Computed values

crystal	space group	method	theoretical band gap [eV]
triclinic Ca4TiN4	No. 2	HSE06	2.49
cubic Mg32Si15Sb	No. 229	r2SCANh	0.00